First-principles data

| Formula | Space group | System | Functional | Remark | Result |
|---|---|---|---|---|---|
| InBa3Sb2O9 | P-3m1 | Cs substituting for Ba (site 1 of 2), doped with 16.7% cesium | AM05 | - | density of states within about 0.4 eV of the Fermi level 0.037 states/eV per atom |
| Ir2FeTi3(110) slab | P4/mmm | 4.1-Å-thick slab | PBEsol+DMFT | - | largest lasting moment of a d shell in the paramagnet 1.459 μB; largest instantaneous moment of a d shell 2.188 μB; mass enhancement of the quasiparticles 1.907 |
| ZnAuGe | F-43m | Hg substituting for Au, 1-in-8 replacement | r2SCAN meta-GGA | - | lattice constant a 6.103 Å; mean distance from the doped site to its 8 nearest neighbours 2.737 Å; change in volume per atom 1.341 % |
| HgCa2Br6 | C2/m | neutral vacancy on the Ca sublattice, 27-atom supercell | r2SCAN+D3(BJ) | - | mean outward shift of the defect site's first shell of neighbours 0.083 Å; largest shift of a host atom 0.789 Å |
| CdZn4Te5 | I-4 | neutral Te vacancy (next to 1 Cd and 3 Zn), 30-atom cell | HSE06 hybrid DFT | - | theoretical widest gap near the Fermi level 2.082 eV; theoretical gap between filled and empty levels 2.082 eV |
| Mn6N | C2/m | neutral C interstitial, 28-atom supercell, Mn-rich conditions | DFT-LDA | doubtful: it includes the strain energy of another functional's geometry | defect formation energy -0.2 eV |
| Mg8LaAg4 | I4/mmm | neutral La vacancy, 52-atom cell | r2SCAN meta-GGA | - | density of states within about 0.4 eV of the Fermi level 0.481 states/eV per atom |
| CoRuY2 | - | (110) slab, approximately 7 Å thick | HSE06 hybrid DFT | - | density of states within about 0.2 eV of the Fermi level 0.584 states/eV per atom; spin polarisation near the Fermi level -30.43 %; largest spin moment on one atom 1.789 μB |
| Cd3B2O6 | P-1 | neutral interstitial Cd, relative to the pure elements, supercell of 44 atoms | HSE06 hybrid DFT | - | defect formation energy 3.1 eV |
| Cu6TaTi2(10-10) slab | P6/mmm | 12.6-Å-thick slab | EAM (force field) | - | surface energy 1.5 J/m² |
| GeAs2Te4 | R-3m | Sb substituting for Ge, 1-in-4 replacement | r2SCAN+rVV10 | - | lattice constant a 4.124 Å; lattice constant c 40.03 Å; mean distance from the doped site to its 6 nearest neighbours 3.024 Å; change in volume per atom 1.167 % |
| Zn4Pt4Sr3 | C2/m | Ga substituting for Zn (4-fold site), 1-in-12 replacement | DFT (PBEsol) | - | density of states within about 0.4 eV of the Fermi level 0.375 states/eV per atom |
| D019 SnTi3 | P6_3/mmc | Cd substituting for Sn, 1-in-6 replacement | MACE-MPA-0 (machine-learned potential) | - | substitution energy 1.4 eV |
| Rb2CrH5 | P4/mmm | neutral H vacancy (2-fold site), 32-atom cell | PBEsol+DMFT | not the ground state | largest lasting moment of a d shell in the paramagnet 3.686 μB; largest instantaneous moment of a d shell 3.825 μB |
| ordered Ta0.5Nb0.5W0.5Mo1.5 | P2_1/m | - | r2SCAN+SOC | doubtful: it includes the strain energy of another functional's geometry | energy of formation -0.1 eV per atom |
| ZnPdLa4 | P4/mcc | - | DFT (PBEsol) | without LO-TO splitting | top optical phonon 133 cm⁻¹ |
| Y3AuZn2 | P-3m1 | Ni substituting for Au, 1 in 6 | DFT (PBEsol) | - | density of states within about 0.4 eV of the Fermi level 0.803 states/eV per atom |
| Ba3Sr2In4 | P-3m1 | (10-11) surface, 18.4 Å film | MACE-MPA-0 (machine-learned potential) | - | surface energy 0.4 J/m² |
| lanthanum scandium oxide(001) slab | P2_1/m | 6.4-Å-thick slab | HSE06 hybrid DFT | - | electron affinity 1.5 eV |
| Y6Ge2As3Se | P-1 | neutral B interstitial, 36-atom cell, from the pure elements | DFT-LDA | doubtful: it includes the strain energy of another functional's geometry | defect formation energy 0.2 eV |
| NbRbS3 | Cm | I substituting for S (site 3 of 4), 1-in-18 replacement | DFT (PBEsol) | - | substitution energy 0.2 eV |
| IrPTe | Pbca | Sn substituting for P, 1-in-8 replacement | r2SCAN meta-GGA | - | substitution energy 1.7 eV |
| MoNbN | P4/nmm | - | r2SCAN meta-GGA | - | energy of formation -0.9 eV per atom |
| PdCuZn2 | P4/mmm | Pt substituting for Pd, 1 in 8 | DFT-LDA | - | density of states within about 0.4 eV of the Fermi level 0.324 states/eV per atom |